{"formula": "Na₄CuPoO₆", "sg": "C2/c, no. 15", "xc": "r²SCAN+U", "modulus of the Cu atomic spin moment with SO coupling [μ_B]": 0.66, "total spin magnetic moment with spin-orbit coupling [μB per formula unit]": 1.00}
{"formula": "Sr6Ge2N", "sg": "P21/c", "xc": "DFT (r2SCAN)", "slope of ln(magnetic moment) vs. ln(volume)": -0.04, "bulk modulus (K) [GPa]": 25.2}
{"formula": "ScV(PO₄)₂", "sg": "C2/m, no. 12", "xc": "r²SCAN+U", "C46 [GPa]": 6.3}
{"formula": "NaScCrCl₆", "sg": "C2/c, no. 15", "xc": "r²SCAN+U+rVV10", "m_e* along b [m0]": 25, "m_e* at 9° from the (100) plane normal [m0]": 41}
{"formula": "K₂LiCdCl₅", "sg": "Cmc2₁, no. 36", "xc": "r²SCAN+rVV10", "enthalpy of formation [eV atom⁻¹]": -1.98}
{"formula": "SrIrAuGa₂", "sg": "P4/nmm, no. 129", "xc": "DFT (r2SCAN)", "unscreened Drude plasma energy [eV]": 4.70, "minimum unscreened ħω_p over polarizations [eV]": 3.82, "lowest plasmon energy [eV]": 12.33, "−Re(ε)/Im(ε) at a wavelength of 633 nm": 0.43, "solar absorptance of an opaque sample [%]": 33, "visible transmittance T_vis at a film thickness of 10 nm [%]": 25}
{"formula": "Cs₂MoSCl₅", "sg": "I4mm, no. 107", "xc": "hybrid DFT (HSE06)", "theoretical E_g [eV]": 2.18}
{"formula": "Li2BaMg2Si2", "sg": "R-3m", "xc": "DFT (r2SCAN)", "bulk modulus B [GPa]": 42}